Calculated properties

PBEsol predicts that the band of the bend of OH bonded to Si (mixed with the Si-O stretch of OH bonded to Si; motion of the slab's own bonds; the 2nd highest in wavenumber of 3 such; one mode per cell) at the reacting site after the step Ge-O-H* + HfCl4 → Ge-O-HfCl3* + HCl (earlier: GeCl4 binds at O-H and loses Cl as HCl, then H2O replaces the grafted group's Cl with OH, releasing HCl (three times)) on α-cristobalite SiO2(101) with 4.9 single silanols per nm² (1.6 nm² cell) (remark: such values missed their lab check in r2SCAN+rVV10; the product may have lower forms) has a ν̃_harm of 955 1/cm.